First-principles data

Al₃C₃Tm in P6₃/mmc, V_C defect, Wyckoff 4f, x = 1/3, y = 2/3, z = 0.09, chemical potentials most favourable to this defect by r2SCAN with HSE06 band edges (remark: further charges may be stable) → E_form at the VBM (q = +2) -0.27 eV, E_form at the VBM (q = +1) 0.41 eV, E_form at the VBM (q = 0) 1.10 eV
(001) FFeO₃Te surface in P2₁/c, top layer O, then Te by r2SCAN+U → sphere-integrated magnetisation of the outermost iron atoms 3.96 μB
(101) BClN₂Sr₂ surface in Pnma, top layer Sr, then N, Cl and B, from the bulk band edges by r2SCAN → E_vac − E_CBM -0.06 eV
AuCaMg in Pnma, gold diffusing interstitially, path: the easiest that leads in all three directions by r2SCAN on a learned potential's paths → 3D migration barrier 0.60 eV
Ba₂C₆CaN₆O₆ in R3̄, La_Ba defect, in equilibrium with the competing phases the host would decompose into by r2SCAN with HSE06 band edges (remark: further charges may be stable) → midgap formation energy 0.52 eV
ScAlN (92.3% Sc) in Fm3̄m, chemically disordered alloy by HSE06 → calculated bandgap energy 1.06 eV
Be₃Te₄Zn in P4̄3m, Zn_Te defect by HSE06 → double acceptor level (−1/−2) above E_v 2.52 eV, double acceptor level (−1/−2) below E_c 0.19 eV
(100) rutile manganese difluoride surface in P4₂/mnm, top layer F, then Mn by r2SCAN+U → surface formation energy 0.64 J m-2
(001) CoSiSr surface in P4/nmm, top layer Sr, then Si by r2SCAN+rVV10 → surface relaxation Δz of the outer Sr atoms (relative to the slab center, outward positive) -0.07 Å
ordered AgGaSe₀.₅S₁.₅ in C2 by r2SCAN → minimum Ga–S interatomic distance 2.29 Å, minimum Ga–Se interatomic distance 2.40 Å, minimum Ag–S interatomic distance 2.55 Å
EuCuTeF in P4/nmm, (100) surface, ending in EuCuTeF over EuCuTeF, from the bulk band edges by HSE06 → E_vac − E_CBM 1.67 eV
(110) Mg₃O₇Sn₂ surface in Cmc2₁, top layer O, then Sn, O and MgO, from the bulk band edges by HSE06 → VBM depth below vacuum 7.97 eV
alpha-SrCN2 in Pnma, Mn on Sr's site, in the growth that favours it most by r2SCAN with HSE06 band edges (remark: further charges may be stable) → midgap formation energy 1.64 eV
BiMgO₅V in P2₁/c, Li_Mg defect, growth conditions most conducive to defect formation by r2SCAN with HSE06 band edges → E_form at the VBM (q = +1) 1.92 eV, E_form at the VBM (q = 0) 1.97 eV, E_form at the VBM (q = -1) 2.87 eV
GeSnTe (24.4% Ge) in Fm3̄m, chemically disordered alloy by r2SCAN+rVV10 (remark: The cell didn't keep the structure that is given, since the atoms of one kind of site moved 0.12 Å together, so its values are those of a distorted form) → formation enthalpy -0.21 eV per atom
(010) CuLa₂ScTe₅ surface in Cmc2₁, top layer Te, then ScTe by r2SCAN+rVV10 → azimuthally averaged tensile surface stress 1.8 N/m
Bi₂O₆PdZr in C2, Oᵢ defect by HSE06 (remark: further charges may be stable) → acceptor level (0/−1) above E_v 0.50 eV, acceptor level (0/−1) below E_c 2.12 eV, double acceptor level (−1/−2) above E_v 0.80 eV, double acceptor level (−1/−2) below E_c 1.82 eV
Ba₂C₆MgN₆O₆ in R3̄, Ba_Mg defect by r2SCAN with HSE06 band edges → donor level (+1/0) above E_v 0.71 eV, donor level (+1/0) below E_c 4.98 eV
MgPdO3 in R3c, (10-11) surface, ending in O over Pd, O and Mg, from the bulk band edges by HSE06 → E_vac − E_CBM 5.12 eV
Ag₂CdS₂Se₂Sn in Fmm2, V_Sn defect by HSE06 → double donor level (+2/+1) above E_v 0.44 eV, double donor level (+2/+1) below E_c 0.47 eV, donor level (+1/0) above E_v 0.76 eV, donor level (+1/0) below E_c 0.15 eV
Cu2HgSnSeS3 in Cm, S on Se's site, in the growth that favours it most by r2SCAN with HSE06 band edges (remark: Its formation energy is below zero at every Fermi level, so either the crystal takes up this defect in bulk, or a competing phase that would limit it isn't listed) → E_form at the VBM (q = 0) -0.13 eV
InNa₃Se₆Tm₂ in C2/m, Sn_In defect by DD-RSH-CAM (remark: 4f levels left out) → donor level (+1/0) above E_v 1.56 eV, donor level (+1/0) below E_c 1.12 eV, acceptor level (0/−1) above E_v 1.62 eV, acceptor level (0/−1) below E_c 1.05 eV
AgAl₃As₂Te₂ in P4̄m2, V_Ag defect, growth conditions most conducive to defect formation by r2SCAN+rVV10 with HSE06 band edges → midgap formation energy -0.49 eV
ordered Hf₀.₅Zr₀.₅O₂ in Pc, (F_O–V_Zr) defect complex, long-range-ordered alloy by HSE06 (remark: F_O–v_Zr can rearrange into a lower defect) → transition level (−1/−3) above E_v 1.70 eV, transition level (−1/−3) below E_c 3.88 eV